Computed values

* amorphous HfO2 surface with an OH density of 6.7 nm⁻², tetrakis(dimethylamido)hafnium adsorbed on a full inhibitor layer of 3-hexyne (bound by hexyne + H* → C6H11*; 2.5 per nm²), A = 1.19 nm² per cell: transition-state theory on optB88-vdW//r2SCAN+rVV10 (remark: not checked against measurements; one patch of a glass that a learned potential made; with estimated vibrations) activation energy for molecular desorption from the Arrhenius equation at 250 °C 0.90 eV, log10[k_des,mol (s⁻¹)] at 150 °C 8.3, log10[k_des,mol (s⁻¹)] at 250 °C 10.4, log10[k_des,mol (s⁻¹)] at 350 °C 11.8
* gaseous N,N-dimethylpropylamine (NMe2Pr), C atom (bonded to 3 H and C), free gas-phase molecule: r2SCAN ΔSCF on r2SCAN+rVV10 geometries vacuum-referenced C 1s core-level binding energy calibrated against one experimental peak 290.30 eV, C 1s core-level shift with respect to C bound to 4 H atoms in gaseous CH4 -0.54 eV, initial-state contribution to the carbon 1s chemical shift from carbon with 4 bonded hydrogen neighbours in CH4 vapour 0.05 eV, C 1s final-state shift (screening part only) vs. C bonded to 4 H in CH4(g) -0.59 eV
* β-Ga2O3 (C2/m) with La on 8.33% of the Ga sites (3.2×10²¹ cm⁻³), periodic array of neutral dopants, site beside 6 O, at the undoped r2SCAN lattice, no spin-orbit coupling: TASK on r2SCAN geometries (remark: not checked against measurements) cell volume times rms matrix element of the dopant potential between conduction states separated by 0.87 Å⁻¹ and lying 1.74 eV from the band edge 42 eV Å³
* gas-phase reaction Zr(iPr)Cl3 → ZrHCl3 + propene: r2SCAN-D4//PBE0-D3(BJ) (remark: not checked against measurements; the saddle lies below the separated products) enthalpy of activation, ΔH‡, at T = 298 K for one step 113.2 kJ mol⁻¹